According to r2SCAN+SOC, Ti3GaN2 (P63/mmc) (at 5 GPa) has a density of states within about 0.4 eV of the Fermi level of 0.457 states/eV per atom.